Calculated properties

| compound | system | method | remark | result |
|---|---|---|---|---|
| Ti diffusion along the Σ3 (111)[1-10] symmetric tilt grain boundary in fcc Cu | - | RPBE | the same calculation in r2SCAN missed its lab check | substitutional Ti energy relative to the most stable Ti site there 0.00 eV; ΔE(Ti_Cu–V_Cu) vs. the lowest-energy Ti configuration there 0.95 eV |
| in-plane Ti diffusion along the coincidence interface between Cu(111) and Si-terminated 3C-SiC(111) | 13:9 surface unit cells, twist angle 13.9°, in-plane strain in SiC of -1.4% and -1.4% | RPBE | the same calculation in r2SCAN missed its lab check; an idealized interface | substitutional Ti energy relative to the most stable Ti site there 0.00 eV; ΔE(Ti_Cu–V_Cu) vs. the lowest-energy Ti configuration there 0.82 eV |
| Ti diffusion along the coincidence interface of Ru(0001) with O-terminated α-quartz SiO2(0001) | matched at 13:4 surface cells, rotated by 13.9°, SiO2 strained by -0.9% and -0.9% | PBEsol | the same calculation in r2SCAN missed its lab check; an idealized interface | substitutional Ti energy relative to the most stable Ti site there 0.61 eV |
| bulk diffusion of Ti in Ir | - | PBEsol | the same calculation in r2SCAN missed its lab check | substitutional Ti energy relative to the most stable Ti site there 0.00 eV; ΔE(Ti_Ir–V_Ir) vs. the lowest-energy Ti configuration there 1.83 eV |